First-principles data

the Bethe-Salpeter equation (on r2SCAN's bands) run on TlAl2TeBr5 (P-1) finished: lowest singlet exciton binding energy from the Bethe–Salpeter equation = 1.296 eV, splitting between the lowest singlet and the lowest bright exciton = 489 meV, splitting between the lowest singlet and the first non-dark singlet = 424 meV, total oscillator strength f_tot of the first bright exciton = 0.25 per nm³, oscillator strength of the first bright exciton along its strongest polarization direction = 0.7 per nm³, singlet–triplet energy gap ΔEST = 413.2 meV
the Bethe-Salpeter equation (on r2SCAN's bands) run on TaLaSrO5 (C2), gap: HSE06 finished: lowest singlet exciton binding energy from the Bethe–Salpeter equation = 0.758 eV, singlet–triplet energy gap ΔEST = 84.9 meV